Calculations on Co₃Ni₂S₈ (space group P6₃mc) with r²SCAN yield a closest Ni–S contact distance of 2.12 Å and a closest Co–S contact distance of 2.21 Å.
Calculations on La3Ge5 (space group Fdd2) with r²SCAN yield a smallest germanium–germanium separation d_min of 2.50 Å and a closest La–Ge contact distance of 3.14 Å.